Simulation summary

[r2SCAN] Pd3AuSn6 (space group R-3m): imaginary part of the dielectric constant due to interband transitions at 0.5 eV = 66, imaginary part of the dielectric constant due to interband transitions at 0.75 eV = 48, imaginary part of the dielectric constant due to interband transitions at 1 eV = 42, imaginary part of the dielectric constant due to interband transitions at 1.25 eV = 33, imaginary part of the dielectric constant due to interband transitions at 1.5 eV = 27, imaginary part of the dielectric constant due to interband transitions at 2 eV = 25
[r2SCAN] Sc2Zr3Rh2 (space group C2/m): optical reflectivity R at 450 nm = 47 %, optical reflectivity R at 550 nm = 55 %, optical reflectivity R at 633 nm = 56 %, optical reflectivity R at 650 nm = 56 %
[r2SCAN] Ta4FeAs (space group P4/mcc): average partial charge on tantalum by Bader partitioning = 0.67 e, average partial charge on iron by Bader partitioning = -1.38 e, average partial charge on arsenic by Bader partitioning = -1.29 e
[r2SCAN] Hf2Pt9Ge (space group P4/mmm): imaginary part of the dielectric constant due to interband transitions at 3 eV = 25, imaginary part of the dielectric constant due to interband transitions at 5 eV = 11
[r2SCAN] Ca3Al2P4 (space group Pnnm): formation energy per atom = -1.19 eV/atom
[r2SCAN+rVV10] Tl3Y3PaS8 (space group R-3m): density of states effective mass for electrons = 1.8 m_0, effective density of states for electrons at T = 300 K = 6e+19 per cm³, spacing of the two lowest conduction bands in the spin channel of the CBM = 0.03 eV, hole DOS mass mdh = 14 m_0, effective DOS Nv (T = 300 K) = 1.3e+21 per cm³, spacing between the uppermost valence band and the next one of like spin = 1.25 eV
[HSE06] Ba2BeP2 (space group Ibam): computed energy band gap = 1.09 eV
[HSE06] Bi(TeO3)F (space group P21/m): computed smallest direct gap = 4.59 eV, computed Eg^SOC = 4.03 eV, computed Eg^dir (with SOC) = 4.15 eV